First-principles data

La_Hf at the 180° domain wall on (010) in polar orthorhombic HfO<sub>2</sub> (space group Pca2_1), with the tetragonal pattern reversed and the polar layers in register, which is locally Pbca, at -2% biaxial strain across the polar axis, charge -1, defect at (0, 0, 0) of the non-polar parent's cell, one defect per 52 Å² of wall, wall moving with oxygen crossing the cation plane / PBEsol on r2SCAN+rVV10 geometries (remark: not checked against measurements; uncorrected for its images' field, which can attract the wall) / E<sub>a</sub> for the wall step through the defect, easier direction: 0.691 eV / migration barrier for the domain-wall step through the defect, harder direction: 0.799 eV / ΔE<sub>barrier</sub> for the DW to pass the defect, overall, easier direction: 0.887 eV / E<sub>a</sub> for domain-wall motion past the defect (overall, hard direction): 0.948 eV
cubic boron monoarsenide, substitutional Au on the B site / HSE06 / distance between Au and its nearest neighbor As in the +1 charge state: 2.33 Å / off-center distance of the Au dopant, charge state +1: 0.15 Å / distance between Au and its nearest neighbor As in the 0 charge state: 2.33 Å / off-center distance of the Au dopant, charge state 0: 0.11 Å / distance between Au and its nearest neighbor As in the -2 charge state: 2.30 Å / off-center distance of the Au dopant, charge state -2: 0.08 Å
amorphous indium gallium oxide with an atomic In:Ga ratio of 2:1, O atom (neighbours In at 2.07 Å (which has 6 O), In at 2.09 Å (6 O), In at 2.13 Å (6 O)), quenched structure 7, no defects, broadening of 1 eV, energy axis shifted so the ZnO peak matches experiment / r2SCAN with a full core hole (remark: not checked against measurements; a learned potential made the glass) / σ<sub>peak</sub> (O K-edge absorption, 1st of 2 peaks): 0.87 Mb / O K-edge XAS peak cross-section (peak 2 of 2): 0.51 Mb
amorphous indium zinc oxide with an atomic In:Zn ratio of 1:3, O atom (neighbours Zn at 1.97 Å (which has 5 O), Zn at 2.01 Å (4 O), Zn at 2.07 Å (4 O), In at 2.17 Å (6 O)), quenched structure 7, no defects, broadening of 1 eV, energy axis shifted so the ZnO peak matches experiment / r2SCAN with half a core hole (remark: such values missed their lab check; a learned potential made the glass) / leading-edge position of the O K-edge XAS at σ<sub>abs</sub> = 0.25 Mb: 531.41 eV / O K-edge XAS intensity-weighted average energy (IWAE, 528–548 eV): 538.67 eV / O K-edge XAS peak position (1st of 2 peaks): 533.9 eV / energy of the 2nd of 2 peaks in the O K-edge XANES: 535.9 eV
freestanding ZrO<sub>2</sub> membrane with (101) faces and 6 cation layers, derived from the tetragonal P42/nmc polymorph, indices referred to a 3.6 × 3.6 × 5.2 Å cell, clean surfaces, 2 In substituting for Zr and 1 O vacancy per 45 Å² surface cell, dopants in the top cation layer / r2SCAN+rVV10 (remark: not checked against measurements) / ΔE<sub>sol</sub> per In, C-type In<sub>2</sub>O<sub>3</sub> → m-ZrO<sub>2</sub>: 0.139 eV per In / ΔE<sub>vac</sub>(doped) − ΔE<sub>vac</sub>(undoped) with ΔE<sub>vac</sub> taken as dopant-side face minus far face: -0.09 eV
organosilicate glass (SiCOH) with one methyl group to each Si (modelled as Si22C22O33H66), reaction Si-CH3 + CH3OH → Si-OCH3 + CH4 of one molecule with one Si-CH3 bond, at one 1.84 Å bond picked as typical, with the attacked Si bonded to 3 O and 1 C, and the leaving C to 3 H and 1 Si at angles of 110°, 111° and 113° to the bond / rev-vdW-DF2 on r2SCAN+rVV10 geometries (remark: barely checked against measurements; the glass is a bond-switching model; probably about 0.2 eV too low, to judge by coupled cluster on molecules) / saddle-point energy (isolated molecule + pristine glass taken as zero): 1.91 eV / activation energy relative to the molecule's lowest-energy state next to the bond: 2.04 eV
amorphous Al3O3N, reaction Al-O + H2 → Al-H + H-O of one molecule with one Al-O bond, at one 1.74 Å bond picked for a low transition state, with the attacked Al bonded to 3 O and 1 N, and the leaving O to 3 Al at angles of 117° and 126° to the bond / r2SCAN+rVV10 (remark: not checked against measurements; a learned potential made the glass; the search is unsure in glasses with a metal) / energy of the pre-reaction complex relative to the gas-phase molecule and the bare glass: 0.58 eV
W2C (P-31m), Bi on W's site, rich limits set by the pure elements or spontaneous vacancies, ignoring other compounds / optB86b-vdW on r2SCAN geometries (remark: not checked against measurements) / heat of solution of bulk bismuth at the W-rich limit: 5.47 eV / heat of solution of bulk bismuth at the C-rich limit: 5.39 eV
bixbyite In2O3 (Ia-3), N on O's site next to interstitial H, net spin 1 μB at charge +3 and 0 μB at charge +2, in a metastable form at charge +3 / DD-r2SCAN (remark: it has rearranged away from the named sites; one charge is never the lowest (negative U); the pair isn't bound at some charges; one vibration describes it poorly; such barriers missed their lab check, and real ones can be far lower) / classical electron capture barrier at charge +3 from the configuration coordinate diagram: 0.23 eV / Marcus-theory energy barrier to electron capture, initial charge +3: 0.21 eV
polar Pca2₁ ZrO<sub>2</sub> with cation-site fractions of 3.12% Si and 3.12% Sn, zero stress, one Zr<sub>30</sub>SiSnO<sub>64</sub> SQS supercell, coherent switching path through the t-phase / r2SCAN (remark: not checked against measurements) / ΔE<sub>sw</sub> (switching barrier): 7.2 meV per formula unit / total energy change on polarization reversal with the dopant configuration frozen: 3.5 meV per formula unit / spontaneous polarisation along c, taken as half the switched charge: 38.8 μC/cm²
polar orthorhombic HfO<sub>2</sub> whose cation sites are 12.5% Gd and 6.25% Si, with 3.12% of the O sites vacant to compensate, cell relaxed to zero stress, single Hf<sub>26</sub>Gd<sub>4</sub>Si<sub>2</sub>O<sub>62</sub> SQS, all units switched together through Pbcm, oxygen penetrating the cation planes / r2SCAN+rVV10 (remark: the polar phase is strongly distorted; 4f levels left out) / transition-state volume per cation: 33.52 Å^3 / calculated E<sub>gap</sub> (at the transition state): 4.09 eV
ordered Hf<sub>0.5</sub>Zr<sub>0.5</sub>O<sub>2</sub> (#7), substitutional Al on the Zr site adjacent to substitutional Ti on the Hf site, ordered alloy, ground-state structure in each charge state / DD-r2SCAN (remark: the supercell may bias an open shell's anisotropy; not checked against measurements) / dΔE_f/dε for (001) in-plane biaxial strain (positive in tension), q = -2, ε<sub>F</sub> = 0 at the VBM: 36 meV/% / strain sensitivity of the charged-state formation energy at the VBM, q = -2, uniaxial tensile stress along [100], signed per unit tensile strain: -6 meV/%
vacuum-separated ZrO<sub>2</sub> (100) slab containing 6 cation planes and constructed from the non-centrosymmetric orthorhombic structure (space group Pca2_1), polar axis along c, 1×2 supercell, clean surfaces, 2 Sc substituting for Zr in the second cation layer, 1 O vacancy, both per 51 Å² supercell / LDA on r2SCAN+rVV10 geometries (remark: the same calculation in r2SCAN+rVV10 missed its lab check; includes a move of the O vacancy to the surface; includes a rearrangement of a face with the dopants in the middle) / scandium segregation energy relative to the mid-slab position, negative values favorable: -0.247 eV per Sc
h-boron nitride (#194), N-on-B antisite defect adjacent to a vacancy on the B sublattice, at the measured lattice, charge 0, spin 1/2, about Cs symmetry, nucleus: N with 3 B at 1.44 to 1.49 Å, 2.46 Å from the atom with the most spin / r2SCAN on HSE06 geometries / spin-up minus spin-down electron count in the atom's Voronoi cell: 0.025 electrons
gallium(III) nitride, substitutional Li on the Ga site adjacent to substitutional Si on the Ga site, charge +1, spin 1, about C1 symmetry, nucleus: Li with 4 N at 1.93 to 2.31 Å, part of the defect, 2.23 Å from the atom with the most spin / HSE06 / isotropic hyperfine constant a(⁷Li): -4.51 MHz / lithium-7 axial hyperfine parameter (A∥ − a<sub>iso</sub>)/2: -1.53 MHz / nuclear quadrupole coupling constant of lithium-7: 0.42 MHz / EFG asymmetry parameter η: 0.30 / spin-up minus spin-down electron count in the atom's Voronoi cell: 0.061 electrons / site-projected net spin of s character (PAW sphere): -0.001 electrons
N-adsorbed Al(100) (θ = 3.1 N/nm², initially adsorbate-free surface), reaction N(g) → N(surface), 1.27 nm² surface cell / r2SCAN+rVV10 (remark: this method missed its lab check; a rebuilt layer, which a real surface needn't reach) / average ΔE of reaction over the coverage range from zero to the present coverage: -6.50 eV
NH<sub>3</sub>/Ni<sub>2</sub>Al<sub>3</sub>(10-11) (Al-terminated) / detailed balance with unit sticking on r2SCAN+rVV10//rev-vdW-DF2 (remark: the same calculation in rev-vdW-DF2 missed its lab check on binding energies) / log10 of the desorption rate constant in s⁻¹ at 200 °C: 3.1 / log10 of the desorption rate constant in s⁻¹ at 300 °C: 5.1 / log10 of the desorption rate constant in s⁻¹ at 400 °C: 6.6
an N vacancy with added Cl near the interface of SiO2 on GaN(1-100), 0.5 Å into the GaN from interface 1 / HISS (remark: one site in one model; a metastable level in HSE06; includes a wider rearrangement of the stack; its depth differs with its charge; the same calculation in HSE06 missed its lab check) / +2/+1 trap level above the GaN valence band edge: 3.86 eV / +1/0 trap level above the GaN valence band edge: 1.78 eV
an O vacancy with added 2 H near the interface of Al2O3 on cation-terminated In0.5Ga0.5As(001), 0.1 Å into the In0.5Ga0.5As from interface 1, the upper cation-terminated (001) face of In0.5Ga0.5As against Al2O3 / r2SCAN (remark: one site in one model; one charge is only metastable; the same calculation in HSE06 missed its lab check) / +2/+1 trap level above the In<sub>0.5</sub>Ga<sub>0.5</sub>As valence band edge: 0.54 eV / +1/0 trap level above the In<sub>0.5</sub>Ga<sub>0.5</sub>As valence band edge: -0.18 eV
AlH(CH<sub>3</sub>)<sub>2</sub>* → Al(CH<sub>3</sub>)<sub>2</sub>* + H* on the Al-terminated NiAl(100) surface / rev-vdW-DF2 / aluminum-hydrogen distance in the activated complex (bond being broken): 3.35 Å / imaginary frequency of the transition state (magnitude, rigid slab): 370 cm^-1 / zero-point energy correction to the forward activation energy: -0.07 eV
amorphous In-Ga-Zn oxide (In:Ga:Zn = 1:2:1), Ga atom (with a share of the trapped electrons; neighbours O at 1.85, 1.90 and 1.93 Å; nearest metal Ga at 2.48 Å; 1.8 Å from the defect) at an O vacancy (charge 0; the missing O was bonded to 1 In and 2 Ga; nearest metals Ga at 1.5 Å, Ga at 1.8 Å, In at 2.9 Å, In at 2.9 Å and Zn at 3.2 Å) / r2SCAN ΔSCF (remark: not checked against measurements; a learned potential made the glass) / Ga 2p binding energy relative to the average for gallium in the defect-free film: -0.45 eV
F⁻-assisted H<sub>2</sub>O<sub>2</sub> oxidation of the Si–H bond in SiH<sub>2</sub>(SiH<sub>3</sub>)-H in water (Si cluster model), 3 additional explicit water molecules, 1 M preassociated etchant, stepwise oxidation / PBE0-D3(BJ)/SMD//B3LYP-D4 (remark: this method missed its lab check) / activation free energy at 25 °C (largest rise from the reactants or any earlier minimum): 110.3 kJ mol⁻¹ / log10 of the pseudo-first-order Eyring rate constant per bond in s⁻¹ at 25 °C and 1 mol/L preassociated etchant: -6.5
gaseous SiHEt2, name: diethylhydridosilicon / binary-encounter-Bethe (BEB) theory on G0W0 levels//ωB97X-D3(BJ) (remark: this method missed its lab check) / maximum total EI cross section: 16.4 Å²
Bi-doped GaN (P63mc, 2.78% of N sites substituted, 1.2×10²¹ cm⁻³), periodic charge-neutral doping, pristine r2SCAN lattice constants, SOC not included / TASK on r2SCAN geometries (remark: the same calculation in HSE06 missed its lab check; other states lie between the host-like edges) / calculated dopant-induced band-gap change ΔE<sub>g</sub> between host-derived band edges: 0.141 eV